IrP2O5 (P1) by r2SCAN+rVV10 → crystallographic density D_x 5.70 g/cm³, energy relative to competing phases 87 meV/atom, cohesive energy per atom 5.42 eV/atom, Fermi-level density of states 0.11 per eV per atom
Ti5Sn2Si (I4/mcm, tetragonal) by r2SCAN meta-GGA → crystallographic density D_x 6.01 g/cm³, energy relative to competing phases -23 meV/atom, cohesive energy per atom 4.88 eV/atom, Fermi-level density of states 0.66 per eV per atom
Ag2ZnSnS3 (Ama2, orthorhombic) by r2SCAN+rVV10 → crystallographic density D_x 5.60 g/cm³, energy relative to competing phases 47 meV/atom, cohesive energy per atom 3.41 eV/atom
SrSn2O5 (Pbam, orthorhombic) by r2SCAN+rVV10 → crystallographic density D_x 6.09 g/cm³, energy relative to competing phases 29 meV/atom, cohesive energy per atom 5.20 eV/atom
LuNbO3 (Pbcm, orthorhombic) by r2SCAN meta-GGA → crystallographic density D_x 8.61 g/cm³, energy relative to competing phases -44 meV/atom, cohesive energy per atom 7.15 eV/atom
CoAl2 (I4/mmm, tetragonal) by r2SCAN meta-GGA → crystallographic density D_x 4.22 g/cm³, cohesive energy per atom 4.23 eV/atom, Fermi-level density of states 0.318 per eV per atom
Ni3ZrO5 (Pca2_1, orthorhombic) by r2SCAN+U → crystallographic density D_x 6.18 g/cm³, energy relative to competing phases 44 meV/atom
CuPtSe2 (P21/m) by r2SCAN+rVV10 → crystallographic density D_x 9.17 g/cm³, energy relative to competing phases 31 meV/atom, cohesive energy per atom 4.22 eV/atom, Fermi-level density of states 0.20 per eV per atom
MoPO4 (P-1) by r2SCAN+U → crystallographic density D_x 4.59 g/cm³
LiNiN (Pmc21) by r2SCAN meta-GGA → crystallographic density D_x 3.46 g/cm³, energy relative to competing phases 188 meV/atom, cohesive energy per atom 3.79 eV/atom
full-Heusler Fe2NbAl by r2SCAN meta-GGA → crystallographic density D_x 7.58 g/cm³, energy relative to competing phases 18 meV/atom, cohesive energy per atom 5.06 eV/atom
ZnMo2O7 (P-1, triclinic) by r2SCAN meta-GGA → crystallographic density D_x 4.78 g/cm³, energy relative to competing phases 81 meV/atom, cohesive energy per atom 5.20 eV/atom